DFT results

Ge at the Σ13 symmetric tilt grain boundary of bcc Mo with boundary plane (431) and tilt axis [-111], area per solute atom of 1.01 nm² by r2SCAN (remark: this method missed its lab check) => minimum segregation energy over all sites, relative to a substitutional site in bulk Mo (negative if bound) -0.73 eV